{"compound": "acetic acid adsorbed on α-quartz SiO2(0001) with 9.7 geminal silanols per nm²", "system": "coverage 0.70 per nm², intact", "method": "r2SCAN+rVV10", "remark": "this method missed its lab check", "adsorption energy E_ads (negative = exothermic) [eV]": -0.73}
{"compound": "GeCl₄ adsorption complex on OH-covered amorphous HfO₂, with 6.7 OH groups/nm²", "system": "molecularly adsorbed at 0.84 per nm²", "method": "r2SCAN+rVV10", "remark": "not checked against measurements; one small patch, and a learned potential made the glass; at best metastable, as a reacted form is lower in r2SCAN+rVV10", "adsorption energy E_ads (negative = exothermic) [eV]": -1.37}
{"compound": "hexafluoroacetylacetone (enol) adsorbed on amorphous Si2N2O with 1.7 NH2, 3.4 OH and 3.4 NH per nm²", "system": "coverage 0.85 per nm², intact", "method": "ωB97M-V//r2SCAN+rVV10", "remark": "not checked against measurements; one small patch, and a learned potential made the glass; the surface is metastable, as it has a lower form; at best metastable, as a reacted form is lower in r2SCAN+rVV10", "adsorption energy E_ads (negative = exothermic) [eV]": -0.97}
{"compound": "H₂ on CH₂CHCH₂-precovered Rh(111) (3.0 CH₂CHCH₂/nm²)", "system": "cell cross-section 1.01 nm^2", "method": "optB88-vdW//rev-vdW-DF2", "remark": "the same calculation in rev-vdW-DF2 missed its lab check on clean surfaces; an adsorbed state may be short-lived; it may split as it lands", "E_ads (negative if bound) [eV]": -0.22, "coverage-induced change in adsorption energy from the clean surface (positive if weaker) [eV]": 0.17}
{"compound": "clean anatase TiO₂(101) with adsorbed Cr(CO)₆", "system": "molecularly adsorbed at 0.86 per nm²", "method": "HSE06-D3//r2SCAN+rVV10", "remark": "not checked against measurements", "adsorption energy E_ads (negative = exothermic) [eV]": -0.93}
{"compound": "SiH3OC(CH3)(CHC(CH3)(O)) adsorbed on Ni(111)", "method": "rev-vdW-DF2", "remark": "this method missed its lab check; a lower, chelated state may have been missed; some starts fell apart, so it may be short-lived", "E_ads (negative if bound) [eV]": -0.81, "formation energy with CH₄(g), H₂O(g), SiH₄(g) and H₂(g) as reference species [eV]": 4.34}
{"compound": "SiH₃OH/Mo(111) adsorption system", "method": "r2SCAN+rVV10//rev-vdW-DF2", "remark": "the same calculation in rev-vdW-DF2 missed its lab check", "E_ads (negative if bound) [eV]": -2.08, "formation energy w.r.t. H₂O(g) + SiH₄(g) + H₂(g) [eV]": -2.75}
{"compound": "cyclo[CH₂CH₂CH₂CH₂CHCH](ads) on Ru(10-15)", "method": "RPBE//rev-vdW-DF2", "remark": "the same calculation in rev-vdW-DF2 missed its lab check", "E_ads (negative if bound) [eV]": -0.61, "formation energy relative to CH₄(g) and H₂(g) [eV]": 5.41}